- Lu2Mg3O6 in Cmc21: HSE06 theoretical least direct gap 5.62 eV